hexagonal Al-Ir compound Al3Ir (space group P63/mmc), rearranged defect originating from N_Al, begun on the 4f Al site by RPBE + defect scattering theory (remark: not checked against measurements; the lattice has imaginary phonons in one or more functionals; may not be converged with the cell's size; a host atom left its site as it relaxed; may depend on the cell's size) -> orientationally averaged specific residual resistivity (dilute limit) 66.3 μΩ cm per at.%
Al5Mo (space group R-3c), interstitial O next to a vacancy of Al, vacancy on the 12c Al site, in a hole beside the vacant site by RPBE + defect scattering theory (remark: not checked against measurements) -> orientationally averaged specific residual resistivity (dilute limit) 28.5 μΩ cm per at.%
orthorhombic platinum silicide PtSi (space group Pnma), C at a vacancy of Pt near Pt on Si's site by RPBE + defect scattering theory (remark: not checked against measurements; the crystal distorts easily, so it may depend on the cell; may depend on the cell's size) -> orientationally averaged specific residual resistivity (dilute limit) 64.0 μΩ cm per at.%
cubic cobalt silicide CoSi2 (space group Fm-3m), Re(i)–Vac(Co), in a hole beside the vacant site by LAK + defect scattering theory (remark: not checked against measurements) -> dilute-limit defect resistivity per at.% 22.9 μΩ cm per at.%
NiAl (space group Pm-3m), F at a vacancy of Ni near Ni on Al's site by LAK + defect scattering theory (remark: not checked against measurements; another form has nearly the same energy) -> dilute-limit defect resistivity per at.% 15.1 μΩ cm per at.%
cubic Al-Zr compound Al3Zr (space group Pm-3m), O(i)–Vac(Zr) by PBEsol + defect scattering theory (remark: not checked against measurements) -> dilute-limit defect resistivity per at.% 17.9 μΩ cm per at.%
cubic Al-Ca compound Al2Ca (space group Fd-3m), one extra Ca atom, having taken the site of one Al, which it pushed off by r2SCAN + defect scattering theory (remark: not checked against measurements; less reliable, as a host atom has left its site) -> dilute-limit defect resistivity per at.% 25.8 μΩ cm per at.%
AuAl (space group P21/m), rearranged defect that began as N on Au's site, begun on the 2e Au site whose nearest neighbor is Al at 2.59 Å, cell with β = 92° by PBEsol + defect scattering theory (remark: not checked against measurements; a host atom left its site as it relaxed) -> orientationally averaged specific residual resistivity (dilute limit) 27.4 μΩ cm per at.%
tetragonal Cu-Al compound CuAl2 (space group I4/mcm), N(i)–Vac(Al) by r2SCAN + defect scattering theory (remark: not checked against measurements) -> orientationally averaged specific residual resistivity (dilute limit) 16.1 μΩ cm per at.%, a-axis residual resistivity per atomic percent in the dilute limit 16.4 μΩ cm per at.%, out-of-plane (c-axis) residual resistivity per at.%, dilute limit 15.5 μΩ cm per at.%
tetragonal Al-Nb compound Al3Nb (space group I4/mmm), one extra Nb atom, having taken the site of one Al, which it pushed off, D022 structure by PBEsol + defect scattering theory (remark: not checked against measurements; only the initial slope, as a whole at.% may add far less; less reliable, as a host atom has left its site; may not be converged with the cell's size) -> orientationally averaged specific residual resistivity (dilute limit) 385 μΩ cm per at.%
rhombohedral calcium silicide CaSi2 (space group R-3m), rearranged defect originating from C_Ca by LAK + defect scattering theory (remark: not checked against measurements; a host atom left its site as it relaxed) -> orientationally averaged specific residual resistivity (dilute limit) 151 μΩ cm per at.%
orthorhombic hafnium silicide HfSi2 (space group Cmcm), O(i)–Vac(Hf) by r2SCAN + defect scattering theory (remark: not checked against measurements; another form may be the real one; another form has nearly the same energy) -> orientationally averaged specific residual resistivity (dilute limit) 78.7 μΩ cm per at.%, a-axis residual resistivity per atomic percent in the dilute limit 58.2 μΩ cm per at.%, dilute-limit defect resistivity per at.% for current along b 132 μΩ cm per at.%, out-of-plane (c-axis) residual resistivity per at.%, dilute limit 46.3 μΩ cm per at.%
PdSi (space group Pnma), added Cl atom, having taken the site of one Si, which it pushed off by RPBE + defect scattering theory (remark: not checked against measurements; less reliable, as a host atom has left its site) -> orientationally averaged specific residual resistivity (dilute limit) 52.4 μΩ cm per at.%
hexagonal titanium silicide Ti5Si3 (space group P63/mcm), O(i)–Vac(Ti), vacancy on the 4d Ti site by r2SCAN + defect scattering theory (remark: not checked against measurements; only the initial slope, as a whole at.% may add far less; only metastable, as the same atoms are lower as a pair) -> orientationally averaged specific residual resistivity (dilute limit) 120 μΩ cm per at.%, a-axis residual resistivity per atomic percent in the dilute limit 142 μΩ cm per at.%, out-of-plane (c-axis) residual resistivity per at.%, dilute limit 76.2 μΩ cm per at.%